1. amorphous Ga₂O₃ (a-Ga₂O₃), Ga atom (bonded to 4 O; 3.19 Å from the defect) at interstitial H (charge -1; as a hydroxyl; nearest metals Ga at 2.4 Å, Ga at 2.4 Å, Ga at 2.5 Å, Ga at 3.0 Å and Ga at 3.2 Å): r2SCAN meta-GGA (remark: not checked against measurements; a learned potential made the glass; metals trap two of the electrons; without the cell's charged background, about 0.2 eV higher per unit of positive charge; with the core hole its sign may differ) initial-state Ga 1s binding-energy shift (relative to its element's mean in the defect-free film) -0.16 eV, initial-state Ga 1s binding-energy shift (relative to the same atom without the defect) -0.23 eV
2. non-crystalline Hf₂Si₂O₅N₂, reaction Si-O + NH3 → Si-NH2 + H-O of one molecule with one Si-O bond, at one 1.65 Å bond picked as typical, with the attacked Si bonded to 2 O and 2 N, and the leaving O to 1 Si and 2 Hf at angles of 85° and 133° to the bond: PBE0-D3(BJ) on r²SCAN+rVV10 geometries (remark: a learned potential made the glass) calculated gap of the cell at Γ (before the molecule comes) 5.32 eV, calculated gap of the cell at Γ (with the molecule beside it, before it reacts) 5.30 eV, calculated gap of the cell at Γ (in the product) 5.46 eV
3. the gas-phase protolysis In(CH3)3 + HBr → In(CH3)2Br + CH4: PW6B95-D3(BJ)//ωB97X-D3(BJ) reaction enthalpy at 298 K -185.6 kJ/mol
4. adsorbate-free TiN(100), one impact of a neutral 50 eV Ar atom, incident at 75° from the normal, on a line that passes 1.63 Å from N at the top and 1.45 Å from Ti 0.2 Å below the top, slab at 0 K: r²SCAN molecular dynamics (remark: not checked against measurements; one trajectory, not a mean) number of the slab's bonds left broken 0.00
5. (Mg, Hf)-codoped Al₀.₇₅Sc₀.₂₅N in the rocksalt structure (4.17% and 4.17% of cation sites, respectively), stress-free, one quasi-random Al32Sc12Hf2Mg2N48 cell: r²SCAN+rVV10 volume per cation site 18.63 Å³
6. Al₃Ir (P6₃/mmc, #194), Na3As-type structure, in shear on (0001) along [-12-10], other stresses relaxed: DFT (PBEsol) true shear stress (at 1.4% shear strain) 0.76 GPa, true shear stress (at 3.5% shear strain) 1.88 GPa, true shear stress (at 7% shear strain) 3.67 GPa, true shear stress (at 10.5% shear strain) 5.34 GPa, true shear stress (at 14% shear strain) 6.97 GPa, true shear stress (at 17.5% shear strain) 8.22 GPa
7. O-site N near the a-HfO₂/a-InGa₃Zn₂O₈ interface, 1.5 Å into the amorphous InGa3Zn2O8 from interface 1, at a site bonded to 2 Ga + 1 Hf, Fermi level at the VBM of amorphous InGa3Zn2O8, against N2 molecules and O2 molecules: HSE06 hybrid DFT (remark: one site in one model; includes a wider rearrangement of the stack; not converged with the cell's size; its depth differs with its charge; not checked against measurements) formation energy (charge +5) -8.85 eV, formation energy (charge +4) -6.37 eV
8. (101) surface of α-cristobalite SiO₂ with 4.9 F/nm², ligand transfer F* + CH3OH → OCH3* + HF, which hands OCH3 to a top Si atom (originally bonded to 3 O and 1 F), 1.63 nm² cell: rev-vdW-DF2//r²SCAN+rVV10 (remark: r2SCAN+rVV10 missed its lab check on barriers) activation barrier (from the adsorbed state) 1.11 eV, transition-state energy (relative to the separated reactants) 0.77 eV, reverse barrier (from the adsorbed products) 0.81 eV, overall barrier (largest rise from any state to a later one, desorption included) 1.11 eV